| Formula | Symmetry | Functional | Remark | Energy of mixing ΔE_mix (reference states: K4ZnP2 and K4ZnAs2, both in space group R-3m) [meV per atom] |
|---|---|---|---|---|
| K4ZnAsP | R3m | HSEsol | doubtful: it includes the strain energy of another functional's geometry | 0.856 |